Computed values

Crystal & System & Theory & Remark & Result \\
\hline
Ta(CH2)(CH3) adsorbate on an ε-TaN(10-11) slab with N termination & - & RPBE//rev-vdW-DF2 & the same calculation in rev-vdW-DF2 missed its lab check; some starts fell apart, so it may be short-lived & E_f [reference phases: Ta(s), CH4(g), H2(g)] 1.67 eV \\
SiHI2 on CoSi2(111) with Si termination and an Co precoverage of 5.4 per nm² & periodic surface cell of 1.12 square nanometres & rev-vdW-DF2 & this method missed its lab check on clean surfaces & formation energy w.r.t. HI(g) + SiH4(g) + H2(g) -4.61 eV \\
interstitial hydrogen close to the interface between Si3N4 and GaN(1-100) & 3.4 Å into the amorphous Si3N4 from interface 2, bonded to 1 N at charge +1, bonded to 1 Si at charge -1, Fermi level at the VBM of GaN, against H2 molecules & HISS & one site in one model; the H stays a proton, with its electrons on the stack's own atoms; not checked against measurements & formation energy, charge state 0 1.23 eV \\
CH on Si-terminated Mo3Si(110) with 17.7 preadsorbed Si atoms per nm² & periodic surface cell of 1.35 square nanometres & r2SCAN+rVV10//rev-vdW-DF2 & the same calculation in rev-vdW-DF2 missed its lab check on clean surfaces; the surface itself rearranges; an adsorbed state may be short-lived; the search may have missed a lower arrangement of the layer & energy of formation from CH4(g) and H2(g) 0.91 eV; change in E_ads with respect to the pristine surface (positive = less strongly bound) -0.57 eV \\